Calculated properties

Calculations on a Ti-on-Ni substitution (TiNi) in Ni2Al3 (#164) with r²SCAN yield a defect relaxation volume (180-site supercell) of 13.6 Å3, a shortest defect–Al distance of 2.49 Å, an off-center displacement of the Ti defect atom of 0.09 Å and a QTAIM charge of the Ti defect atom of 0.85 e. With r2SCAN on r2SCAN+rVV10 geometries, we obtain for intact adsorbed aniline on hydroxylated monoclinic ZrO2(-111), with 4.5 bridging OH per nm² (coverage 0.75 per nm²) (remark: a bond of the surface opens) a vacuum level with the adsorbate relative to that of the adsorbate-free surface of -0.16 eV.